Computed values

Crystal & Symmetry & Case & Theory & Result \\
\hline
CePd2P2 & I4/mmm & - & DFT (PBE) & lowest optical phonon at the zone centre (negative if imaginary) 77.06 cm⁻¹ \\
La$_2$PdAuSi$_4$ & Amm2 & - & MACE-MPA-0 (machine-learned potential) & volume 20.5 Å³/atom \\
Ta$_2$WC$_3$ & C2/m & +2.4% [010] uniaxial strain, lateral dimensions fixed & DFT (PBEsol) & mean distance to the nearest neighbour 2.196 Å; shortest distance from Ta to its first shell of neighbours 2.194 Å; longest distance from Ta to its first shell of neighbours 2.243 Å \\
MgCd$_2$HgSe$_4$ & Pmm2 & +1.5% uniaxial deformation along [010] & DFT (PBE) & calculated band gap 0.44 eV \\
PdNiGe & P3m1 & +0.8% biaxial strain in the (0001) plane & DFT (PBE) & volume 14.2 Å³/atom \\
monoclinic Gd$_2$O$_3$ & C2/m & (001) biaxial strain, ε = -3.6% & rigid-ion Morse (force field) & energy relative to the unstrained cell 25.96 meV/atom; mean in-plane stress, positive in tension -8.428 GPa \\
4H-SiC & - & P63mc starting geometry & RPBE & energy relative to the Imm2 structure -355.6 meV/atom \\
InGaSeS & P3m1 & pressurized to 2 GPa & PBE+D3(BJ) & hole mass (harmonic mean over directions) 0.209 m_e \\
In2AsSb & P3m1 & - & WC & formation energy -0.11 eV/atom \\
SnGeSi$_2$O$_8$ & Pmmm & +0.8% uniaxial deformation along [010] & DFT (PBE) & calculated smallest direct gap 2.313 eV \\
InB$_2$N$_3$ & Cmcm & pressurized to 4 GPa & rev-vdW-DF2 & volume 10.4 Å³/atom \\
V$_6$AgO$_{15}$ & Cm & - & DFT (r2SCAN) & largest spin moment on one atom 0.480 μB \\